DFT results

Q: What does r2SCAN+rVV10 give for interstitial O at the coincidence interface of Pnma NiSi(010) with two sheets of graphene (one solute atom per 1.13 nm², matched at 4:21 surface cells, rotated by 12.6°, graphene strained by 2.4% and 1%) (remark: not checked against measurements; an idealized interface, with no sites tried inside the graphene)?
A: The free-surface segregation energy from its most stable form, which pushes one Ni off its site into an interstice, in bulk NiSi (negative if bound) (solute on the graphene fracture surface) is 1.02 eV.